N12 predicts that the (311) face of L12 PtFe3 (6.6 Å film) (remark: doubtful: it includes the strain energy of another functional's geometry) has a surface energy σ of 2.4 J/m^2.
MACE-MPA-0 (machine-learned potential) predicts that the (110) face of Rh2IrTi3 (space group P4/mmm) (8.2 Å film) has a surface energy σ of 2.1 J/m^2.
HSE predicts that the (10-10) face of Ga6Ni2Co (space group P-3m1) (10.4 Å film) (remark: doubtful: it includes the strain energy of another functional's geometry) has a surface energy σ of 1.5 J/m^2.
r²SCAN predicts that the (110) face of Cu8Ge (space group I4/mmm) (10.7 Å film) has a surface energy σ of 1.8 J/m^2.